Computed values

Task: estimate the GGA-PBEsol result for MnTiCa2O6 (P4/mmm, no. 123) (remark: not the ground state).
Answer: unit-cell edge length a 3.788 Å, c 7.523 Å, theoretical density 4.291 g/cc and ⟨dNN⟩ 2.021 Å

Task: estimate the rSCAN result for Ga4Mn (Im-3m, no. 229) (uniaxial [111] strain of +3%).
Answer: cell volume per atom 17.5 Å^3/atom

Q: What does r²SCAN give for GeO2 (Pccn, no. 56) (+3% biaxial strain parallel to (001)) (remark: doubtful)?
A: The hole effective mass (harmonic mean over directions) is 2.605 m₀.

Task: estimate the GGA-PBE result for hexagonal FeSe.
Answer: magnetic moment per atom 1.19 Bohr magnetons per atom

Task: estimate the PBE0@PBE result for an isolated sheet of ordered Hf0.5Zr0.5S2.
Answer: calculated min. direct gap 2.885 eV

Q: What does GGA-PBE give for V2CN (P4/mmm)?
A: The cell volume per atom is 8.9 Å^3/atom.

Task: estimate the GGA-PBE result for SrCu3Ru4O12 (Im-3).
Answer: formation energy per atom -1.06 eV/atom

Task: estimate the GGA-PBEsol result for TiCrN2 (P4/mmm, no. 123) (+3.6% strain along the [001] axis, no transverse cell relaxation).
Answer: density of electronic states g(E) within roughly 0.2 eV on either side of the Fermi level 0.404 states/eV per atom, mean magnitude of the group velocity on the Fermi surface 4.973 10⁵ m/s, degree of spin polarisation around EF 2.03 %, maximum local spin moment 2.380 μB, total energy per atom referenced to zero strain 19.72 meV per atom and applied uniaxial stress (σ > 0 for tension) 18.46 GPa

Task: estimate the LDA result for B2 NiAl (Pm-3m) (on the lattice of RuAl) (remark: without LO-TO splitting).
Answer: ω_max(Γ) 232 cm^-1

Task: estimate the GGA-PBE result for In2Sc2YN5 (Immm, no. 71) (remark: doubtful).
Answer: CBM effective mass 0.62 m₀

Task: estimate the SevenNet-l3i5 (machine-learned potential) result for AlNbO4 (P-4m2) (at 6 GPa).
Answer: cell volume per atom 9.9 Å^3/atom

Task: estimate the GGA-PBEsol result for ordered Ca0.5Sr0.5HfO3 (P4/mmm, no. 123).
Answer: calculated energy band gap 3.66 eV

Q: What does MACE-MPA-0+D3(BJ) (machine-learned potential) give for ordered Hf0.25Zr0.75O2 (P1, no. 1) (-4.5% (001) biaxial strain, out-of-plane dimension fixed)?
A: The total energy per atom referenced to zero strain is 76.14 meV per atom and the direction-averaged in-plane stress σip (positive for tension) is -22.87 GPa.

Q: What does GGA-PBE give for Pd12Fe10VC6 (F-43m, no. 216)?
A: The formation energy per atom is 0.23 eV/atom.

Task: estimate the GGA-PBE result for Al3P2As (P3m1, no. 156) (uniaxial [0001] strain of +0.5%).
Answer: frequency of the lowest Γ-point optical mode (negative values denote imaginary frequencies) 53.91 cm^-1 and ε∞ (isotropic average) 8.600

Q: What does PET-OMat-S (machine-learned potential) give for NbTaO5 (Pmn2_1, no. 31) (+1.5% biaxial strain parallel to (001))?
A: The total energy per atom referenced to zero strain is 4.419 meV per atom and the direction-averaged in-plane stress σip (positive for tension) is 3.176 GPa.

Q: What does CHGNet 0.3.0+D3(BJ) (machine-learned potential) give for half-Heusler ScAuSn (F-43m) (remark: without LO-TO splitting)?
A: The ω_max(Γ) is 128 cm^-1.

Q: What does GGA-PBEsol give for tetragonal InLiO2 (-1.5% biaxial strain parallel to (001))?
A: The static dielectric constant ε0 is 21.1.

Q: What does GGA-PBE give for NiCu4Zn5 (P4/mmm)?
A: The cell volume per atom is 12.9 Å^3/atom.

Q: What does r²SCAN give for Ga4Na9 (Cmcm, no. 63) (-4.5% (001) biaxial strain, out-of-plane dimension fixed)?
A: The density of electronic states g(E) within roughly 0.4 eV on either side of the Fermi level is 0.408 states/eV per atom, the total energy per atom referenced to zero strain is 17.94 meV per atom and the direction-averaged in-plane stress σip (positive for tension) is -2.682 GPa.

Q: What does SevenNet-0 (machine-learned potential) give for MoHfCN (R3m, no. 160)?
A: The C11 is 218.8 GPa, the C12 is 197.9 GPa, the C13 is 157.2 GPa, the C33 is 253.9 GPa and the C44 is 11.41 GPa.

Q: What does HSE03 give for GeHf5N8 (Pm, no. 6)?
A: The calculated energy band gap is 2.13 eV.

Q: What does GGA-PBEsol give for h-MgO (P63/mmc)?
A: The energy difference ΔE with respect to the R-3m phase is 6.19 meV per atom.

Q: What does TPSS give for ZrTe2 (P-3m1, no. 164) (+1% (0001) biaxial strain, out-of-plane dimension fixed)?
A: The density of electronic states g(E) within roughly 0.2 eV on either side of the Fermi level is 0.311 states/eV per atom and the mean magnitude of the group velocity on the Fermi surface is 5.187 10⁵ m/s.

Task: estimate the GGA-PBEsol result for NiPt2CoFe4 (Amm2, no. 38) (+3.6% [001]/[010] shear strain).
Answer: magnetic moment per atom 1.68 Bohr magnetons per atom

Q: What does LDA give for Cd2Sn2MgS5 (Imm2, no. 44)?
A: The density of electronic states g(E) within roughly 0.2 eV on either side of the Fermi level is 0.136 states/eV per atom.

Task: estimate the PBE+D3(BJ) result for ordered TiPtS0.5Se3.5 (P3m1, no. 156) (+1.8% [1-100]/[11-20] shear strain).
Answer: calculated energy band gap 0.00 eV

Q: What does r²SCAN give for ordered GeZr0.5Ti0.5O4 (P2, no. 3) (+1.5% biaxial strain parallel to (001))?
A: The maximum distance from Ge to its first-shell neighbors is 1.983 Å and the out-of-plane strain ε⊥ for the (001) orientation is -1.801 %.

Task: estimate the LDA result for W4SeTe7 (P3m1).
Answer: cell volume per atom 23.7 Å^3/atom

Task: estimate the GGA-PBEsol result for Nb2TaHf2C5 (C2/m, no. 12) (+1.12% [100]/[010] shear strain).
Answer: calculated energy band gap 0.00 eV

Q: What does SevenNet-0 (machine-learned potential) give for NiPtGeSi (Pmn21)?
A: The cell volume per atom is 14.5 Å^3/atom.

Q: What does PBE+U give for CoIO4 (Pnma, no. 62)?
A: The formation energy per atom is -0.94 eV/atom.